DFT results

With PBE, we obtain for the (001) surface of rock-salt ScSb (Fm-3m) (14.7 Å film) an electronic DOS in a window of about ±0.2 eV centered on the Fermi energy of 0.180 states/eV per atom.
Calculations on hexagonal close-packed Tc with PBE yield an electronic DOS in a window of about ±0.2 eV centered on the Fermi energy of 1.013 states/eV per atom.
With rSCAN, we obtain for a (110)-oriented surface of Hf (#225) (t_film = 18.7 Å) an electronic DOS in a window of about ±0.2 eV centered on the Fermi energy of 1.256 states/eV per atom.
Calculations on 1T-TiSe2 with r2SCAN yield an electronic DOS in a window of about ±0.2 eV centered on the Fermi energy of 0.241 states/eV per atom and an average Fermi velocity of 3.946 10⁵ m/s.
Calculations on a (100)-oriented surface of ordered TiSi1.5Ge0.5 (#5) (t_film = 4.2 Å) with optB88-vdW yield an electronic DOS in a window of about ±0.2 eV centered on the Fermi energy of 0.641 states/eV per atom.
With LDA, we obtain for a (10-10)-oriented surface of Hf1 N1 (#194) (t_film = 8.2 Å) an electronic DOS in a window of about ±0.2 eV centered on the Fermi energy of 0.357 states/eV per atom.
Calculations on Sc2In (P63/mmc) with PBEsol yield an electronic DOS in a window of about ±0.2 eV centered on the Fermi energy of 1.387 states/eV per atom.
With revPBE, we obtain for a (11-20)-oriented surface of Ag1 Co1 (#166) (t_film = 8.1 Å) an electronic DOS in a window of about ±0.2 eV centered on the Fermi energy of 1.111 states/eV per atom, a spin polarization near the Fermi level of -67.53 % and a highest spin magnetic moment among all atomic sites of 1.917 Bohr magnetons.
With r2SCAN, we obtain for a (010)-oriented surface of ordered Ta0.5Nb0.5C (#12) (t_film = 7.9 Å) an electronic DOS in a window of about ±0.2 eV centered on the Fermi energy of 0.439 states/eV per atom.
Calculations on a sheet of NbSe2 (P63/mmc) (1 layer) with LDA (VWN) yield an electronic DOS in a window of about ±0.2 eV centered on the Fermi energy of 0.891 states/eV per atom.
With WC, we obtain for C1 V2 (#164) an electronic DOS in a window of about ±0.2 eV centered on the Fermi energy of 0.529 states/eV per atom and an average Fermi velocity of 2.234 10⁵ m/s.
With r²SCAN+rVV10, we obtain for NiAs-type LaI an electronic DOS in a window of about ±0.2 eV centered on the Fermi energy of 0.473 states/eV per atom and an average Fermi velocity of 3.859 10⁵ m/s.
Calculations on a (010)-oriented surface of Nb1 Si4 Ti1 (#38) (t_film = 3.5 Å) with RPBE yield an electronic DOS in a window of about ±0.2 eV centered on the Fermi energy of 0.952 states/eV per atom.
Calculations on Sc2CN (P4/mmm) with PBEsol yield an electronic DOS in a window of about ±0.2 eV centered on the Fermi energy of 0.438 states/eV per atom and an average Fermi velocity of 5.276 10⁵ m/s.
With PBEsol, we obtain for a (110)-oriented surface of Heusler Ni2MnIn (t_film = 4.2 Å) an electronic DOS in a window of about ±0.2 eV centered on the Fermi energy of 0.701 states/eV per atom, a spin polarization near the Fermi level of -14.62 % and a highest spin magnetic moment among all atomic sites of 3.561 Bohr magnetons.
With PBEsol, we obtain for a (110)-oriented surface of NaCl-type LaTe (t_film = 9.0 Å) (remark: doubtful) an electronic DOS in a window of about ±0.2 eV centered on the Fermi energy of 0.793 states/eV per atom.